When an O atom (bonded to 2 In and 1 Ga; 3.50 Å from the defect) at interstitial H (charge +1; as a hydroxyl; nearest metals Ga at 2.4 Å, Ga at 2.6 Å, Zn at 2.6 Å, Zn at 2.9 Å and Ga at 3.0 Å) in low-density a-InGaZnO4 (ρ = 5.53 g/cm³) is calculated with HSE06 on r2SCAN geometries (remark: such values missed their lab check; a learned potential made the glass), the quadrupole coupling C_Q of ¹⁷O is 5.83 MHz.